Computed values

aqueous cleavage of the Si-C bond of SiF3-CH=CH2 (a cluster model of a low-k film, as made or after a plasma) by water, microsolvated by 3 additional waters, in pure water, associative channel by LC-ωPBE-D3(BJ)/SMD//B3LYP-D4 (remark: this method missed its lab check) => ΔG of the product complex vs. separated reactants (25 °C) -74.8 kJ mol⁻¹
the aqueous cleavage of the Si-Si bond of SiF-Si at a corner of a ten-atom cage cut from silicon and capped with H, as on a (111) face (a cluster model of silicon) by NH2O⁻, 3 further explicit waters, etchant at 1 mol/L, associative path by r2SCAN-D4/SMD//B3LYP-D4 (remark: this method missed its lab check) => ΔG of the product complex vs. separated reactants (25 °C) -97.3 kJ mol⁻¹
In-P bond oxidation in an aqueous medium with H2O2 as the oxidizing agent (InP represented by an In(OH)2(H2O)-PH2 cluster), 4 additional explicit water molecules, 1 M etchant, stepwise oxidation by PBE0-D3(BJ)/SMD//B3LYP-D4 (remark: this method missed its lab check; includes the metal's uptake of water; the metal may hold too few waters) => ΔG of the product complex vs. separated reactants (25 °C) -435.6 kJ mol⁻¹
breaking of the Si-Ge bond in a cluster model of SiGe, Si(OH)3-Ge(GeH3)3, on reaction with F⁻ in the aqueous phase, 3 extra explicit H2O, [etchant] = 1 M, associative pathway by ωB97M-V/SMD//B3LYP-D4 (remark: this method missed its lab check) => ΔG of the product complex vs. separated reactants (25 °C) -60.3 kJ mol⁻¹
the aqueous cleavage of the Si-O bond of Si(OH)2F-OSi(OH)3 (a cluster model of SiO2) by water, 2 further explicit waters, in pure water, associative path by DLPNO-CCSD(T)/CBS//B3LYP-D4 plus ωB97M-V/SMD solvation (remark: this method missed its lab check) => ΔG of the product complex vs. separated reactants (25 °C) 24.8 kJ mol⁻¹
the aqueous oxidation of the Si-Ge bond of Si(GeH3)(SiH3)(OH)-GeH3 (a cluster model of SiGe) by peracetic acid, 3 further explicit waters, etchant at 1 mol/L, multistep oxidation by ωB97M-V/SMD//B3LYP-D4 (remark: this method missed its lab check; a structure keeps a stray imaginary mode) => ΔG of the product complex vs. separated reactants (25 °C) -431.5 kJ mol⁻¹
H2C2O4-mediated scission of the Al–O bond of the Al2O3 cluster model Al(OH)2(H2O)-OAl(OH)2(H2O) in water, 3 additional explicit H₂O, etchant at 1 mol L⁻¹, path starting with binding of the new group at the metal center by PBE0-D3(BJ)/SMD//B3LYP-D4 (remark: this method missed its lab check; includes the metal's uptake of water; the metal may hold too few waters; forms with a further bridge, which can be much lower, were left out) => ΔG of the product complex vs. separated reactants (25 °C) -89.6 kJ mol⁻¹